crystal; space group; case; functional; maximum host-atom displacement [angstrom]
monoclinic In2BSbAs2; Cm, no. 8; neutral antisite Sb on the B sublattice, 30-atom cell; GGA-PBEsol; 0.749
tetragonal Sn3CuO4; P4mm, no. 99; neutral vacancy on the O sublattice (next to 2 Cu), 32-atom cell; PBE+D3(BJ); 0.182